Within harmonic transition-state theory on r2SCAN+rVV10//rev-vdW-DF2, the reaction Rh(cod)(Cp)* → Rh(cyclo[CCHCHCHCH])(cod)* + H* on Rh(211) precovered with 7.3 CO per nm² (1.78 nm² cell, cod: 1,5-cyclooctadiene) (remark: the same calculation in rev-vdW-DF2 missed its lab check on clean surfaces' barriers; an adsorbate's ring lies on the surface, and has nearly left its metal; the slab's lower magnetic state isn't used; may be too fast, as any rise to the separated fragments isn't counted) is found to have a base-10 logarithm of the forward reaction rate constant in s⁻¹ at 200 °C of 4.4, a base-10 logarithm of the forward reaction rate constant in s⁻¹ at 300 °C of 5.9 and a base-10 logarithm of the forward reaction rate constant in s⁻¹ at 400 °C of 6.9.
Within transition-state theory with Eckart tunneling on PBE0-D3(BJ)//ωB97X-D3(BJ), the abstraction reaction Br + Rh(Me-amd)(CO)₂ → HBr + Rh(CH₃NC(CH₂)NCH₃)(CO)₂ (gas phase) (Me-amd: N,N'-dimethylacetamidinate) (remark: not checked against measurements; the pair may be trapped as a complex) is found to have a log10(k_∞/cm³ molecule⁻¹ s⁻¹) at 100 °C of -15.3, a log10(k_∞/cm³ molecule⁻¹ s⁻¹) at 200 °C of -14.7, a log10(k_∞/cm³ molecule⁻¹ s⁻¹) at 300 °C of -14.2 and a log10(k_∞/cm³ molecule⁻¹ s⁻¹) at 400 °C of -13.8.
Within r2SCAN+rVV10, an S vacancy with added 2 H near the interface of amorphous Al2O3 on monolayer MoS2 (1.5 Å into the monolayer MoS2 from interface 1) (remark: one site in one model; a broken-symmetry spin state; not checked against measurements) is found to have a binding energy (positive if bound) relative to 2 separate atoms of interstitial H 1.0 Å into the amorphous Al2O3 (Fermi level at the CBM of monolayer MoS2) of 0.80 eV.
F on C's site next to Si on C's site in 4H-SiC (P63mc) (4H polytype, charge 0, spin 1/2, on the quasi-cubic site of C and the quasi-cubic site of C, about C1 symmetry, nucleus: C with 4 Si at 1.86 to 1.91 Å, 4.98 Å from the atom with the most spin) was studied in DD-PBE0 on HSE06 geometries, where its carbon-13 contact hyperfine coupling equals 31.1 MHz, its dipolar ¹³C hyperfine coupling constant T (A∥ = a_iso + 2T) equals 4.84 MHz and its Voronoi spin population of the atom equals 0.044 electrons.
The Au-Mn pair (Au_Si–Mnᵢ) in c-Si (charge +1, spin 3/2, about C3v symmetry, nucleus: Si with 4 Si at 2.35 to 2.37 Å, 6.08 Å from the atom with the most spin, mean of 6 alike) was studied in r2SCAN on HSE06 geometries (remark: may be spin-contaminated; sensitive to the k-mesh), where its Voronoi spin population of the atom equals -0.025 electrons.
Within r2SCAN ΔSCF on r2SCAN+rVV10 geometries, a C atom (bonded to H, 2 C and Ru; one of 4 alike) of intact adsorbed tricarbonyl(1,3-cyclohexadiene)ruthenium on clean Co(0001) surface (coverage 1.19 × 10¹⁴ cm⁻²) (remark: its lab check passed, but had no case like this) is found to have a C 1s BE (vs. E_F, one-point calibration to experiment) of 283.98 eV.
A surface O atom (bonded to Si, and to Sb of the adsorbate; 0.4 Å below the adsorbate-free surface's top heavy atom) beside the adsorbed product of the step O-SbCl2* + Se(SiMe3)2 → O-SbCl(Se(SiMe3))* + SiMe3Cl (earlier: SbCl3 binds at O-H and loses Cl as HCl) on α-cristobalite SiO₂ (101) with silanol number α_OH = 4.9 nm⁻² (single silanols) (coverage 0.61 × 10¹⁴ cm⁻²) was studied in r2SCAN+rVV10 (remark: the product may have lower forms), where its bond length d(O-Si) equals 1.60 Å and its O–Sb bond length to the adsorbate equals 1.96 Å.
A vacancy of Zn in zinc-blende ZnSe (F-43m) (charge -2, atom: Se with 3 Zn at 2.38 Å, 2.3 Å from the defect) was studied in PBEsol ΔSCF on r2SCAN geometries (remark: such values missed their lab check, which had only other elements), where its ΔBE(Se 3d) vs. defect-free bulk equals -1.25 eV.
the reaction NiCp(NO)* → Ni(Cp)* + NO* on Ni/Si-terminated NiSi(111) precovered with 2.6 Si per nm² (1.16 nm² cell) was studied in rev-vdW-DF2, where its r(Ni···N) of the scissile bond in the transition structure equals 2.76 Å, its modulus of the imaginary harmonic frequency of the transition structure on a rigid slab equals 56 cm^-1, its Bader charge on the adsorbate in the transition state (net) equals -2.28 e and its ZPE correction to the forward barrier equals -0.02 eV.
Mo(C₆H₆)₂(a) → Mo(C₆H₆)(a) + C₆H₆(a) on the molybdenum (110) surface was studied in RPBE//rev-vdW-DF2 (remark: the path may rise further; only an estimate, as no saddle converged), where its TS energy vs. gas-phase reactant equals -0.08 eV.
Within r2SCAN+rVV10, non-polar orthorhombic (Pbcn) HfO2 with Al on 3.12% of the cation sites and P on 3.12% of the cation sites (stress-free, one quasi-random Hf30AlPO64 cell) (remark: not checked against measurements; a more distorted form of the stress-free polar phase is lower) is found to have an energy relative to the polar orthorhombic Pca2_1 phase of 38.8 meV per formula unit.
Within r2SCAN, an In atom (bonded to 4 O; to 5 O without the defect; 2.37 Å from the defect) at an O vacancy (charge +2; the missing O was bonded to 4 In; nearest metals In at 2.4 Å, In at 2.5 Å, In at 2.5 Å, In at 2.7 Å and Zn at 3.5 Å) in a-InZnO (In:Zn = 2:1) (remark: such values missed their lab check, which had only other elements; a learned potential made the glass) is found to have a ¹¹⁵In C_Q of 172 MHz and an EFG tensor asymmetry of 0.76.
An O atom (bonded to 3 In; 3.09 Å from the defect) at an O vacancy holding one H (charge +1; as H on metal; the missing O was bonded to 2 In, 1 Ga and 1 Zn; nearest metals Zn at 2.0 Å, In at 2.2 Å, In at 2.3 Å, Ga at 2.5 Å and In at 3.3 Å) in amorphous mixed oxide of indium, gallium and zinc in the atomic proportions 1:2:1 was studied in r2SCAN (remark: not checked against measurements; a learned potential made the glass; without the cell's charged background, about 0.2 eV higher per unit of positive charge; with the core hole its sign may differ), where its initial-state O 1s core-level shift (CLS) from the mean O binding energy in the defect-free film equals -0.23 eV and its O 1s binding energy shift in the initial-state approximation, relative to the same atom without the defect equals 0.35 eV.
the gas-phase protolysis Ti(NH2)CpCl2 + NH3 → Ti(NH2)2CpCl + HCl was studied in transition-state theory with Eckart tunneling on PBE0-D3(BJ)//ωB97X-D3(BJ) (remark: the same calculation in ωB97M-V missed its lab check on rates), where its log10(k_∞/cm³ molecule⁻¹ s⁻¹) at 100 °C equals -22.8, its log10(k_∞/cm³ molecule⁻¹ s⁻¹) at 200 °C equals -20.6, its log10(k_∞/cm³ molecule⁻¹ s⁻¹) at 300 °C equals -19.3 and its log10(k_∞/cm³ molecule⁻¹ s⁻¹) at 400 °C equals -18.3.
A surface O atom (bonded to 3 La, and to Al of the adsorbate; 0.4 Å below the adsorbate-free surface's top heavy atom) beside the adsorbed product of the step O-H* + O-AlMe2* → (O)2AlMe* + CH4 (earlier: AlMe3 monomer binds at O-H and loses Me as CH4) on hydroxylated h-La₂O₃(0001) with 10.0 OH nm⁻² (coverage 0.83 × 10¹⁴ cm⁻²) was studied in r2SCAN on r2SCAN+rVV10 geometries (remark: one of several forms of this termination; the surface is metastable, as it has a lower form; the product may have lower forms), where its net Bader charge of the oxygen atom in the ground state equals -1.53 e.
A Ga atom (bonded to 6 O; 3.62 Å from the defect) at an O vacancy (charge +2; the missing O was bonded to 3 Ga; nearest metals Ga at 1.9 Å, Ga at 1.9 Å, Ga at 2.0 Å, Ga at 3.5 Å and Ga at 3.6 Å) in a-InGaO (In:Ga = 1:5) was studied in r2SCAN (remark: not checked against measurements; a learned potential made the glass; without the cell's charged background, about 0.2 eV higher per unit of positive charge; with the core hole its sign may differ), where its initial-state Ga 1s core-level shift (CLS) from the mean Ga binding energy in the defect-free film equals 0.01 eV and its Ga 1s binding energy shift in the initial-state approximation, relative to the same atom without the defect equals 0.31 eV.
Within rev-vdW-DF2 with HSE06 band edges, Ru on the Ge site (RuGe) in cristobalite-like GeSe₂ (I4̄2d, No. 122) (Δμ_i = 0 for all elements, relative to the elemental phases) (remark: not checked against measurements) is found to have a defect formation energy E^f for a mid-gap Fermi level of 1.45 eV and an energetically most favorable charge state, Fermi level halfway between VBM and CBM of 0.00 e.
Within HSE06 on r2SCAN geometries, a Zn atom (bonded to 5 O; to 4 O without the defect; 2.55 Å from the defect) at an O vacancy (charge 0; the missing O was bonded to 2 In and 2 Zn; nearest metals In at 1.8 Å, Zn at 1.8 Å, Zn at 2.5 Å, In at 2.7 Å and Zn at 3.1 Å) in a-InZnO (In:Zn = 1:2) (remark: such values missed their lab check; a learned potential made the glass) is found to have a C_Q(⁶⁷Zn) of -26.2 MHz.
Within HSE06-D3(BJ)//r2SCAN+rVV10, the reaction Sb2(g) → Sb2* (adsorption of a growth species) on clean β2(2×4)-reconstructed GaAs(001) (2.55 nm² surface cell) (remark: not checked against measurements) is found to have an E_ad (< 0 for a bound adsorbate) of -2.42 eV.
Within PBEsol on r2SCAN geometries, an extra Rh atom in amorphous HfAl2O5 (Fermi level at mid-gap) (remark: not checked against measurements; a learned potential made the glass) is found to have a thermodynamically stable charge state of 1 e.
a vacancy of In beside an adatom of H in free-standing monolayer InSe was studied in r2SCAN+rVV10 with spin–orbit coupling (remark: a lower state was found; such values missed their lab check), where its E(2+/0) - E_VBM equals -0.10 eV, its E_CBM - E(2+/0) equals 2.15 eV and its vacuum-aligned ε(+2/0) equals -6.34 eV.
Within PBEsol, AlAs (F-43m) (in uniaxial strain normal to (111), lateral lattice held) is found to have a Cauchy stress at 18% tensile strain of 14.0 GPa, a Cauchy stress at 19.5% tensile strain of 13.7 GPa and a Cauchy stress at 21% tensile strain of 13.2 GPa.
Within r2SCAN on HSE06 geometries, the Cl-Ta pair (ClO–TaZr) in monoclinic ZrO₂ (P2₁/c, No. 14) (charge +1, spin 1/2, on the O site with 3 Zr at a mean 2.09 Å, about C1 symmetry, nucleus: O with 2 Zr at 2.08 to 2.11 Å and 1 Ta at 2.10 Å, 2.1 Å from the atom with the most spin) is found to have a C_Q(¹⁷O) of -2.33 MHz and a Voronoi spin population of the atom of 0.048 electrons.
Within transition-state theory on r2SCAN+rVV10, a single Sb adatom at a triangular-microfacet step edge (B step) on the (111) face of Ag (remark: this method missed its lab check on barriers) is found to have a rate constant k(25 °C) per path for hops along the step's lower edge of 130000 s⁻¹, a rate constant k(100 °C) per path for hops along the step's lower edge of 3.5e+06 s⁻¹, a rate constant k(250 °C) per path for hops along the step's lower edge of 1.5e+08 s⁻¹ and a rate constant k(400 °C) per path for hops along the step's lower edge of 1.2e+09 s⁻¹.
Within HSE06 ΔSCF on r2SCAN geometries, the La-Si pair (LaAl–SiAl) in α-Al₂O₃ (R3̄c, No. 167) (charge -1, atom: O with 1 Si at 1.69 Å, 2 Al at 1.87 to 2.01 Å and 1 La at 2.42 Å, 1.7 Å from the defect) (remark: such values missed their lab check) is found to have a ΔBE(O 1s) vs. defect-free bulk of 0.01 eV.
Within r2SCAN+rVV10, the removal of one surface atom as TaH(g) on TaN(100) slab (cubic polymorph), initially bare, with H surface coverage of 5.2 atoms per square nanometre (0.77 nm² surface cell) (remark: not checked against measurements; an upper bound; r2SCAN+rVV10's magnetism here may be an artefact; the slab may be too thin; the starting surface has a lower form) is found to have an E_rem, lowest value among the sites found, any ligands sourced from the surface of 8.79 eV.
An H atom (neighbours Zn at 1.67 Å (which has 3 O), Zn at 1.82 Å (3 O); nearest O at 2.52 and 2.82 Å) at an O vacancy holding one H (charge 0; as H on metal; the missing O was bonded to 1 Ga and 3 Zn; nearest metals Zn at 1.8 Å, Zn at 1.9 Å, Ga at 1.9 Å, Ga at 2.9 Å and Zn at 3.0 Å) in a-GaZnO (Ga:Zn = 1:1) was studied in LAK on r2SCAN geometries (remark: not checked against measurements; a learned potential made the glass; it may ionize in a larger cell; this form is never the stable one in HSE06), where its ¹H a_iso equals 165 MHz, its principal hyperfine parameter A_ii of ¹H (smallest in magnitude) equals 160 MHz, its principal hyperfine parameter A_ii of ¹H (second largest in magnitude) equals 162 MHz and its ¹H hyperfine coupling tensor principal component (largest in magnitude) equals 173 MHz.
An In atom (neighbours O at 2.05, 2.10, 2.13, 2.18 and 2.19 Å; nearest metal Zn at 2.99 Å; 4.66 Å from the defect) at an O vacancy holding one H (charge 0; as H on metal; the missing O was bonded to 2 In and 1 Ga; nearest metals Ga at 1.9 Å, In at 2.3 Å, In at 2.4 Å, In at 2.9 Å and Ga at 3.2 Å) in low-density amorphous InGaZnO₄ (5.24 g/cm³) was studied in r2SCAN (remark: not checked against measurements; a learned potential made the glass; this method's Ga and In couplings were 30 to 70% too small in two measured radicals; the isotropic part lacks core polarization; this form is never the stable one in HSE06), where its isotropic hyperfine parameter a for In-115 equals 117 MHz, its ¹¹⁵In A-tensor principal value (smallest by absolute value) equals 115 MHz, its ¹¹⁵In hyperfine coupling tensor principal component (intermediate in magnitude) equals 115 MHz and its ¹¹⁵In hyperfine coupling tensor principal component (largest in magnitude) equals 120 MHz.
Within r2SCAN+rVV10, the band of the scissor of NH2 bonded to Hf and Si (2 modes per cell) at the reacting site after the step N-H* + N-Hf(NH2)3* → (N)2Hf(NH2)2* + NH3 (earlier: HfCl4 binds at N-H and loses Cl as HCl, then NH3 replaces the grafted group's Cl with NH2, releasing HCl (three times)) on β-Si₃N₄(0001) with surface densities of 6.0 nm⁻² for NH₂ and 6.0 nm⁻² for NH (cell area 1.5 nm²) (remark: such values missed their lab check in r2SCAN+rVV10; the product may have lower forms) is found to have a harmonic freq. (intensity-weighted avg.) of 1559 cm^-1 and a harmonic wavenumber after deuteration (H → D) of 1157 cm^-1.
In:CdSe in the wurtzite (P6₃mc) structure at [In] = 4.9×10²⁰ cm⁻³, i.e. 2.78% of the Cd sites (neutral dopants in a periodic supercell, lattice constants fixed at the undoped r2SCAN+rVV10 values, without SOC) was studied in TASK on r2SCAN geometries (remark: not checked against measurements), where its E_F relative to the CB edge (undoped host, rigid bands, equal number of added electrons) equals 0.955 eV and its rigid-band DOS at E_F of the host at the same n-type carrier concentration equals 1.1e+21 per eV per cm³.
A Zn atom (bonded to 4 O and 1 H; to 4 O without the defect; 1.87 Å from the defect) at an O vacancy with one H 2.5 Å away (charge -1; as H on metal; the missing O was bonded to 2 Ga and 2 Zn; the metals nearest to the vacant site are Zn at 1.6 Å, Ga at 2.1 Å, Ga at 2.2 Å, Zn at 2.4 Å and Ga at 3.6 Å) in a-GaZnO (Ga:Zn = 2:1) was studied in HSE06 on r2SCAN geometries (remark: such values missed their lab check; a learned potential made the glass; metals trap two of the electrons), where its C_Q(⁶⁷Zn) equals -15.3 MHz.
a bilayer of ZrSSe (Se-Zr-S from the bottom) on ZrS2 in AbC AcB stacking (sites lettered from the bottom, anions in capitals, strained to a common lattice) was studied in rev-vdW-DF2 (remark: not checked against measurements), where its dipole potential step (upper vacuum relative to lower vacuum) equals 86.7 mV, its frequency of the shearing vibration between rigid layers equals 16.2 cm^-1 and its interlayer breathing frequency ω_LB in the rigid-layer model equals 38.0 cm^-1.